formula & space group & case & method & remark & surface energy per unit area [J/m^2] \\
\hline
AgCu9Be5Si5Te20 & I-4 & (312) surface & r²SCAN+rVV10 & may be polar & 0.6 \\
(20$\bar{1}$) intermetallic Pt$_8$CuAg$_{15}$ surface & #8 & - & r²SCAN+rVV10 & - & 1.5 \\
sodium copper molybdenum oxide (Na$_{15}$CuMo$_8$O$_{32}$) & #166 & (21$\bar{3}$1) facet & r2SCAN & may be polar & 0.6 \\
niobium tungsten carbide (Nb$_2$WC$_3$) & #189 & (11$\bar{2}$0) facet & r2SCAN & - & 2.7 \\
FeTaO$_4$ (iron orthotantalate) & #109 & (100) facet & r2SCAN & - & 0.8 \\
(001) intermetallic RhAuAl$_2$ surface & #67 & - & r2SCAN & - & 1.7 \\
(100) TlAgMg$_{24}$Cd$_6$O$_{32}$ surface & #8 & - & r2SCAN & - & 1.2 \\
NiGe$_2$ (nickel digermanide) & #127 & (110) facet, treated as non-magnetic & r2SCAN & - & 0.9 \\
scandium hafnium silicide (Sc$_2$Hf$_3$Si$_3$) & #193 & (0001) facet & r2SCAN & - & 1.8 \\
(111) BaAcSiO$_3$N surface & #14 & - & r2SCAN & - & 1.1 \\
iron aluminum silicide (Fe$_4$AlSi$_3$) & #146 & (11$\bar{2}$3) facet & r2SCAN & - & 2.0 \\
(10$\bar{1}$7) CsScSeS surface & #160 & - & r²SCAN+rVV10 & - & 0.5 \\
(31$\bar{3}$) intermetallic PtIn surface & #12 & - & r2SCAN & - & 1.1 \\
(301) intermetallic VPt$_8$ surface & #139 & - & r2SCAN & - & 1.8 \\
thorium tantalum nitride (ThTaN$_3$) & #31 & (211) facet & PBEsol & - & 1.6 \\
La4Te3S3 & Pmc21 & (111) surface & r²SCAN+rVV10 & - & 0.8 \\
titanium vanadium carbide (Ti$_5$V$_4$C$_6$) & #12 & (101) facet & r2SCAN & - & 2.3 \\
Rh8CdZn7Sb8 & Fm-3m & (111) surface & r²SCAN+rVV10 & - & 1.2 \\
hafnium tin oxide (HfSnO$_4$) & #51 & (001) facet & r2SCAN & - & 1.3 \\
(021) intermetallic Ce$_2$Ni$_4$Al$_3$ surface & #64 & treated as non-magnetic & r2SCAN & - & 1.4 \\
MgGa2I8 & C2/m & (021) surface & r²SCAN+rVV10 & - & 0.1 \\
sodium barium tin oxide (Na$_2$Ba$_9$Sn$_3$O$_4$) & #65 & (100) facet & r²SCAN+rVV10 & - & 0.7 \\
(001) intermetallic Pd$_2$AuAl surface & #123 & - & r2SCAN & - & 1.3 \\
(20$\bar{2}$1) Zr$_2$SiAs surface & #194 & - & r2SCAN & - & 1.3 \\
Ag2CoO2 & R-3m & (0001) surface, no spin & r²SCAN+U+rVV10 & perhaps lowered by a distortion & 1.6 \\
CsBiTe2 & P63/mmc & (10-13) surface & r²SCAN+rVV10 & - & 0.3 \\
(001) Cd$_4$Te$_3$Se surface & #25 & - & r²SCAN+rVV10 & - & 0.5 \\
(132) Sr$_5$As$_2$Te$_2$ surface & #63 & - & r²SCAN+rVV10 & - & 0.6 \\
(001) Ag$_2$HgSnTeS$_3$ surface & #8 & - & r²SCAN+rVV10 & - & 0.4 \\
Li13Zn11N12 & P1 & (011) surface & r2SCAN & - & 0.9 \\
NiZnAs & P-43m & (110) surface, no spin & r2SCAN & - & 1.0 \\
(001) CuGa$_2$AsTe$_2$ surface & #119 & - & r²SCAN+rVV10 & may be polar & 1.1 \\